Formula, Symmetry, Functional, Mean voltage with Li down to 0.05 V [V], Capacity for Li down to 0.05 V [mAh/g], Change of volume with Li down to 0.05 V [%]
Nb₃S₄, C2/m, r2SCAN+rVV10, 1.12, 527, 89